a collision-limit estimate on PBE0-D3(BJ) predicts that the gas-phase reaction ZnH(NHtBu) → ZnH + NHtBu (remark: not checked against measurements) has an upper bound on log10(k∞/s⁻¹) at 200 °C of -16.5, an upper bound on log10(k∞/s⁻¹) at 300 °C of -10.4 and an upper bound on log10(k∞/s⁻¹) at 400 °C of -6.2. LAK on r2SCAN geometries predicts that a Ga atom (bonded to 5 O; 3.09 Å from the defect) at an O vacancy holding one H (charge +1; as H on metal; the missing O was bonded to 1 In, 1 Ga and 1 Zn; nearest metals Ga at 1.8 Å, In at 2.1 Å, Zn at 2.5 Å, Ga at 2.8 Å and Zn at 3.4 Å) in In-Ga-Zn oxide (amorphous, 1:2:1 metal atomic ratio) (remark: such values missed their lab check; a learned potential made the glass) has a ⁷¹Ga quadrupole coupling constant (C_Q) of 8.3 MHz. PBEsol in Quantum ESPRESSO on r2SCAN+rVV10 geometries gives a zero-bias junction of w-Al0.67Sc0.33N(0001) with Nb-terminated NbN(111) on both sides (8 cation planes thick, ordered alloy with zigzag chains of the rarer cation, rock-salt NbN strained to fit the film, abrupt single-domain model) (remark: not checked against measurements; the electrode is strained by up to 5.0%; a band edge may be pinned at the Fermi level) an out-of-plane electric field E_film (negative if opposed to the polarization P) of -3.4 MV/cm. ωB97M-V//ωB97X-D3(BJ) predicts that the gas-phase dissociation BiOF → BiO + F (remark: not checked against measurements) has a 0 K bond dissociation energy of 3.90 eV. B2GP-PLYP-D3(BJ)//ωB97X-D3(BJ) gives the appearance of Cl⁺ from gaseous AlF2Cl under electron impact (co-products: AlF2 + 2 e⁻) (remark: not checked against measurements) a 0 K thermochemical threshold energy of 17.80 eV. transition-state theory with Eckart tunneling on r2SCAN-D4//ωB97X-D3(BJ) gives the gas-phase reaction WF6 + Si(OCH3)(OSiH3)3 → W(CH3O)F5 + SiF(OSiH3)3 (second reactant: a molecular model of a methoxy group; surface modeled: silica) (remark: not checked against measurements; part of the path wasn't followed, so the barrier may be higher) a log10 rate constant (cm3 molecule-1 s-1, 100 °C, high-P limit) of -24.3, a log10 rate constant (cm3 molecule-1 s-1, 200 °C, high-P limit) of -22.7, a log10 rate constant (cm3 molecule-1 s-1, 300 °C, high-P limit) of -21.6 and a log10 rate constant (cm3 molecule-1 s-1, 400 °C, high-P limit) of -20.9. optB88-vdW//rev-vdW-DF2 gives loss of one I atom from adsorbed SiI2 to the surface, forming SiI* and I*, on Si-terminated Mo3Si(110) (remark: not checked against measurements) a reaction energy with each species adsorbed separately of 0.04 eV. scalar-relativistic LDA predicts that an isolated neutral Ar–Ca atom pair (lowest electronic state found, relative to the separate atoms) (remark: not checked against measurements) has a pair interaction energy at an interatomic distance of 0.5 Å of 828.0 eV, a pair interaction energy at an interatomic distance of 0.6 Å of 505.1 eV, a pair interaction energy at an interatomic distance of 0.7 Å of 328.3 eV, a pair interaction energy at an interatomic distance of 0.8 Å of 210.8 eV, a pair interaction energy at an interatomic distance of 0.9 Å of 134.8 eV and a pair interaction energy at an interatomic distance of 1 Å of 89.64 eV.